Simulation summary

r²SCAN-D4//ωB97X-D3(BJ) predicts that the gas-phase dissociative ionization e⁻ + InCl3(CO) → InCl2(CO) + Cl⁺ + 2 e⁻ (remark: not checked against measurements) has a thermochemical threshold at 0 K of 16.80 eV.
binary-encounter-Bethe (BEB) theory on Hartree-Fock orbitals with an ωB97M-V threshold gives gaseous SiCl3(OiPr) (name: trichloro(isopropoxy)silane) (remark: not checked against measurements) a peak value of the total electron ionisation cross-section Q_ion of 20.2 Å² and an energy of the electron-impact ionisation cross-section maximum of 76 eV.
r²SCAN+rVV10 gives the reaction Zn(C2H5)2(g) → ZnC2H5* + C2H5* (dissociative adsorption; ZnC2H5 goes to the P atom and C2H5 to the In atom) at two bonded surface atoms (bare In and bare P) on clean InP (111)A substrate with the (2×2) surface structure (1.80 nm² cell) (remark: this method missed its lab check on barriers) a ΔE‡ (from the adsorbed state) of 0.10 eV, an E_TS relative to separated reactants of -0.67 eV, an activation energy for the back reaction of 1.51 eV and a max(E_j − E_i) over all states i and later states j of the reaction path of 0.10 eV.
transition-state theory on ωB97M-V//r²SCAN+rVV10 predicts that tricarbonyl(trimethylenemethane)ruthenium adsorbed on amorphous Si3N4 with 4.3 NH2 and 4.3 NH per nm² (1.16 nm² cell, gas at 10 Pa) (remark: not checked against measurements; one patch of a glass that a learned potential made; the slab has a lower form) has a lg θ_eq for molecular adsorption at 250 °C, with no reactions considered of -7.0.
r²SCAN+rVV10 gives an inhibitor layer of CF3C2H4SH (bound by CF3C2H4SH → C3H4SF3* + ½ H2) on bare W(110) (1.48 nm² cell, 0.7 molecules per nm²) (remark: its electronic state is in doubt) a work function of 4.89 eV.
PBE0-D3(BJ)//ωB97X-D3(BJ) predicts that the removal of NH2 from gaseous GaH2(NH2) to leave GaH2 (remark: not checked against measurements) has a bond dissociation energy at 0 K of 3.85 eV.
DFT (r2SCAN) predicts that F_O in a-InGaZnO4 (at an O site originally bonded to In at 2.05 Å, In at 2.06 Å, In at 2.12 Å, Fermi level at the conduction band minimum, against ½F2 and ½O2) (remark: a learned potential made the glass; not checked against measurements; one site in one model) has an E_form, charge state +1 of -1.01 eV.
hybrid DFT (HSE06) predicts that W-for-S substitution in a suspended 2H Janus WSSe monolayer (remark: such values missed their lab check) has an ε(2+/+) − E_v of -0.50 eV, an E_c − ε(2+/+) of 2.74 eV, an ε(+2/+1) vs. vacuum of -6.32 eV, an ε(+/0) − E_v of 0.76 eV, an E_c − ε(+/0) of 1.48 eV and an ε(+1/0) vs. vacuum of -5.05 eV.